Simulation summary

Within HSE (32% exact exchange) with Kumagai-Oba charge correction, C in Al46In2N48 at +2% strain is found to have a (+1/−1) charge transition level (CTL) depth of 1.49 eV and an effective correlation energy U of 0.759 eV. Within VASP (PBEsol, Makov-Payne), Sn in Al16Ga30In2N48 at +0.6% strain is found to have a (+1/−1) charge transition level (CTL) depth of -0.692 eV, an effective correlation energy U of 1.46 eV and an E_opt of 0.305 eV. tin-doped Al₂₈Ga₂₀N₄₈ subjected to +1% strain was studied in our DFT code (r2SCAN, Freysoldt), where its (+1/−1) charge transition level (CTL) depth equals -0.100 eV and its effective correlation energy U equals 0.291 eV. Al₄₂Ga₄In₂N₄₈:O was studied in HSE (32% exact exchange) with Kumagai-Oba charge correction, where its (+1/−1) charge transition level (CTL) depth equals 0.206 eV and its E_opt equals 1.82 eV. Within VASP (PBEsol, Makov-Payne), carbon-doped Al₁₅Ga₃₃N₄₈ subjected to +2% strain is found to have a (+1/−1) charge transition level (CTL) depth of -0.469 eV and an effective correlation energy U of 1.01 eV. Within our DFT code (r2SCAN, Freysoldt), S in Al39Ga9N48 at −2% strain is found to have a (+1/−1) charge transition level (CTL) depth of -0.189 eV and an effective correlation energy U of 0.483 eV. Within VASP (PBEsol, Makov-Payne), tin-doped Al₄₀Ga₈N₄₈ subjected to −1% strain is found to have a (+1/−1) charge transition level (CTL) depth of 0.385 eV, an effective correlation energy U of -0.173 eV and an E_opt of 1.59 eV. Ge in Al20Ga26B2N48 at −1.5% strain was studied in our DFT code (r2SCAN, Freysoldt), where its (+1/−1) charge transition level (CTL) depth equals -0.613 eV and its effective correlation energy U equals 1.32 eV. Within VASP (PBEsol, Makov-Payne), Sn in Al48N48 at +1% strain is found to have a (+1/−1) charge transition level (CTL) depth of 0.656 eV, an effective correlation energy U of -0.242 eV and an E_opt of 1.82 eV. Within VASP (PBEsol, Makov-Payne), Al₄₄Ga₄N₄₈:Sn is found to have a (+1/−1) charge transition level (CTL) depth of 0.533 eV and an effective correlation energy U of -0.217 eV. Within our DFT code (r2SCAN, Freysoldt), sulfur-doped Al₄₀Ga₆B₂N₄₈ subjected to −1.5% strain is found to have a (+1/−1) charge transition level (CTL) depth of 0.282 eV and an effective correlation energy U of 0.287 eV. Within VASP (PBEsol, Makov-Payne), O in Al34Ga14N48 is found to have a (+1/−1) charge transition level (CTL) depth of -0.590 eV, an effective correlation energy U of 1.28 eV and an E_opt of 1.87 eV. Al₄₂In₆N₄₈:C was studied in VASP (PBEsol, Makov-Payne), where its (+1/−1) charge transition level (CTL) depth equals 0.531 eV and its effective correlation energy U equals 0.943 eV. germanium-doped Al₃₅Ga₁₂In₁N₄₈ subjected to −2% strain was studied in VASP (PBEsol, Makov-Payne), where its (+1/−1) charge transition level (CTL) depth equals -0.0882 eV, its effective correlation energy U equals 0.272 eV and its E_opt equals 1.53 eV. Within our DFT code (r2SCAN, Freysoldt), C in Al35Ga10In3N48 at −1.5% strain is found to have a (+1/−1) charge transition level (CTL) depth of 0.516 eV, an effective correlation energy U of -0.180 eV and an E_opt of 2.02 eV. Within VASP (PBEsol, Makov-Payne), Al₂₀Ga₂₂In₆N₄₈:C is found to have a (+1/−1) charge transition level (CTL) depth of -0.528 eV and an effective correlation energy U of 1.12 eV. Within VASP (PBEsol, Makov-Payne), Se in Al31Ga16B1N48 at −1% strain is found to have a (+1/−1) charge transition level (CTL) depth of -0.0109 eV, an effective correlation energy U of 0.121 eV and an E_opt of 0.748 eV. germanium-doped Al₄₁Ga₆B₁N₄₈ subjected to −2% strain was studied in VASP (PBEsol, Makov-Payne), where its (+1/−1) charge transition level (CTL) depth equals 0.134 eV, its effective correlation energy U equals -0.156 eV and its E_opt equals 1.51 eV. Within VASP (PBEsol, Makov-Payne), carbon-doped Al₄₅In₃N₄₈ subjected to +1% strain is found to have a (+1/−1) charge transition level (CTL) depth of 0.815 eV and an effective correlation energy U of 0.805 eV. Al₂₈Ga₁₉B₁N₄₈:Sn was studied in our DFT code (r2SCAN, Freysoldt), where its (+1/−1) charge transition level (CTL) depth equals -0.183 eV, its effective correlation energy U equals 0.461 eV and its E_opt equals 0.746 eV. Within HSE (32% exact exchange) with Kumagai-Oba charge correction, Al₂₇Ga₁₉In₂N₄₈:Sn is found to have a (+1/−1) charge transition level (CTL) depth of 0.207 eV, an effective correlation energy U of -0.228 eV and an E_opt of 1.70 eV. tin-doped Al₃₆Ga₁₂N₄₈ subjected to +1% strain was studied in VASP (PBEsol, Makov-Payne), where its (+1/−1) charge transition level (CTL) depth equals 0.0409 eV, its effective correlation energy U equals 0.0186 eV and its E_opt equals 1.19 eV. Within VASP (PBEsol, Makov-Payne), carbon-doped Al₁₆Ga₃₂N₄₈ subjected to −0.5% strain is found to have a (+1/−1) charge transition level (CTL) depth of -0.442 eV, an effective correlation energy U of 0.960 eV and an E_opt of 0.815 eV. silicon-doped Al₃₅Ga₁₁B₂N₄₈ subjected to −1.5% strain was studied in our DFT code (r2SCAN, Freysoldt), where its (+1/−1) charge transition level (CTL) depth equals -0.159 eV and its E_opt equals 1.06 eV. Within HSE (32% exact exchange) with Kumagai-Oba charge correction, Al₂₄Ga₂₄N₄₈:C is found to have a (+1/−1) charge transition level (CTL) depth of 0.640 eV, an effective correlation energy U of 0.320 eV and an E_opt of 2.04 eV. oxygen-doped Al₁₂Ga₃₆N₄₈ subjected to +1.5% strain was studied in VASP (PBEsol, Makov-Payne), where its (+1/−1) charge transition level (CTL) depth equals -0.790 eV and its E_opt equals 0.442 eV. Within VASP (PBEsol, Makov-Payne), Sn in Al20Ga28N48 at +1% strain is found to have a (+1/−1) charge transition level (CTL) depth of -0.472 eV, an effective correlation energy U of 1.02 eV and an E_opt of 0.751 eV. Within HSE (32% exact exchange) with Kumagai-Oba charge correction, Al₂₉Ga₁₉N₄₈:Sn is found to have a (+1/−1) charge transition level (CTL) depth of 0.410 eV, an effective correlation energy U of -0.278 eV and an E_opt of 1.89 eV. Within HSE (32% exact exchange) with Kumagai-Oba charge correction, Sn in Al22Ga26N48 at −2% strain is found to have a (+1/−1) charge transition level (CTL) depth of 0.358 eV, an effective correlation energy U of -0.119 eV and an E_opt of 1.95 eV. Within HSE (32% exact exchange) with Kumagai-Oba charge correction, selenium-doped Al₄₂Ga₆N₄₈ subjected to −1% strain is found to have a (+1/−1) charge transition level (CTL) depth of 0.424 eV, an effective correlation energy U of 0.251 eV and an E_opt of 1.51 eV. Al₁₈Ga₃₀N₄₈:Ge was studied in VASP (PBEsol, Makov-Payne), where its (+1/−1) charge transition level (CTL) depth equals -0.801 eV and its E_opt equals 0.617 eV. Within HSE (32% exact exchange) with Kumagai-Oba charge correction, Al₄₀Ga₆In₂N₄₈:Sn is found to have a (+1/−1) charge transition level (CTL) depth of 0.711 eV, an effective correlation energy U of -0.308 eV and an E_opt of 2.11 eV.